When $\mathrm{Cl_{O}}$ (next to 2 Y) in orthorhombic barium yttrium oxide (Cmcm, No. 63) (1 out of 16) is calculated with PBEsol, the substitutional energy is 3.03 eV.
We ran PET-OMAD-S (machine-learned potential) on a (100) slab of tetragonal SnCuAg (I4/mmm, No. 139) (4.1 Å slab) and found that its surface formation energy is 0.87 J m⁻².
When neutral $\mathrm{As_{In}}$ (site 3 of 4) in triclinic Al$_3$In$_4$AsSb$_6$ (P1, No. 1) (28-atom supercell, referenced to the pure elements) is calculated with r2SCAN, the E$_f$ is 1.68 eV.
We ran PBEsol on NiCu (Pmma) and found that its DOS near E$_F$ (about ±0.4 eV) is 1.506 states/eV per atom.
When neutral $\mathrm{Vac_{Ir}}$ in cubic IrCa$_4$ (Pm$\bar{3}$m, No. 221) (40-atom supercell) is calculated with HSE12s, the DOS near E$_F$ (about ±0.4 eV) is 0.569 states/eV per atom.
We ran r2SCAN on HfZr3Sb2P2 (Cm) and found that its a is 6.643 Å, its lattice constant b is 3.835 Å, its lattice constant c is 13.26 Å, its ρ is 7.448 g/cm3, its ⟨d$_{NN}$⟩ is 2.683 Å and its average distance from Hf to its 3 nearest neighbors is 2.580 Å.
We ran PET-OMat-S (machine-learned potential) on KHI2 (I4/mcm) and found that its elastic stiffness c44 is 3.34 GPa, its Poisson's ratio (Voigt–Reuss–Hill average) is 0.280, its polycrystalline P-wave velocity is 2.147 km s⁻¹, its polycrystalline shear wave velocity is 1.187 km s⁻¹ and its elastic-constant Debye temperature T$_D$ is 118.1 K.
When hexagonal strontium nickelate (P6$_3$mc, No. 186) is calculated with PET-OMAD-S+D3(BJ) (machine-learned potential), the V/N is 11.4 Å3/atom.
We ran PBEsol on a (010) slab of orthorhombic NiPdGeSi (Pmc2$_1$, No. 26) (17.8 Å slab) and found that its DOS near E$_F$ (about ±0.2 eV) is 0.423 states/eV per atom.
We ran r2SCAN on neutral $\mathrm{Vac_{In}}$ in tetragonal In$_2$Pd (I4/mcm, No. 140) (24-atom supercell) and found that its DOS near E$_F$ (about ±0.4 eV) is 0.385 states/eV per atom.
When a sheet of TiCrCl6 is calculated with PBEsol+SOC, the net magnetization is 0.50 μ_B/atom.
We ran r2SCAN on the (100) surface of Ta2Nb4CN5 (C2/m) (5.6 Å film) and found that its ⟨d$_{NN}$⟩ is 2.110 Å, its slab thickness between the outermost nuclei is 4.082 Å and its shortest interatomic distance is 2.006 Å.
We ran optB88-vdW on $\mathrm{Zn_{Cu}}$ (site 1 of 3) in rhombohedral Sn$_2$Cu$_9$Mg (R$\bar{3}$m, No. 166) (with 3.7% zinc) and found that its DOS near E$_F$ (about ±0.4 eV) is 0.322 states/eV per atom.
When a neutral Ta vacancy in TaRhCu2 (I-4m2) (36-atom cell, from the pure elements) is calculated with BLYP (remark: doubtful: it includes the strain energy of another functional's geometry), the E$_f$ is 0.38 eV.
We ran PBEsol on $\mathrm{Ni_{Si}}$ in D03 trimanganese silicide (1 out of 8) (remark: doubtful) and found that its DOS near E$_F$ (about ±0.4 eV) is 1.029 states/eV per atom, its DOS spin polarization near E$_F$ is 63.64 %, its net μ$_{spin}$ per cell is 5.059 μB and its highest spin moment of any atom is 2.257 μB.
When the (010) surface of CuSnSbSe3 (P21/m) (4.0 Å film) is calculated with PBEsol, the theoretical direct gap E$_g$,dir is 0.857 eV.
We ran r2SCAN on $\mathrm{N_{O}}$ in A-site-ordered perovskite Cu$_3$Cr$_4$LaO$_{12}$ (1 out of 24) (remark: doubtful) and found that its substitutional energy is 3.53 eV.
We ran r2SCAN on monoclinic PtRh$_3$Mn (P2$_1$/m, No. 11) (remark: not the ground state) and found that its enthalpy of formation is -0.21 eV per atom.
When monoclinic GaNi$_2$Sc$_4$Ge$_4$ (C2/m, No. 12) is calculated with r2SCAN, the V/N is 16.7 Å3/atom.
When Zn substituting for Cu in MgPdCuO4 (Imma) (1 in 4) is calculated with PBEsol (remark: doubtful: the moment doesn't fit the electron count, so bands are partly filled on this k-mesh), the net μ$_{spin}$ per cell is 2.817 μB and the highest spin moment of any atom is 0.587 μB.
We ran mBEEF on monoclinic Zr$_2$B (C2/m, No. 12) and found that its enthalpy of formation is -0.45 eV per atom.
When orthorhombic Ga$_2$InAsSb$_2$ (Imm2, No. 44) is calculated with PET-OMat-S+D3(BJ) (machine-learned potential), the V/N is 28.6 Å3/atom.
We ran r2SCAN+D3(BJ) on AsTe2 (C2/m) (remark: doubtful: it includes the strain energy of another functional's geometry) and found that its enthalpy of formation is 0.06 eV per atom.
When $\mathrm{Ni_{Cu}}$ in hexagonal InCu$_2$Mg (P6$_3$/mmc, No. 194) (1 out of 12) is calculated with r2SCAN+rVV10, the substitutional energy is -0.05 eV.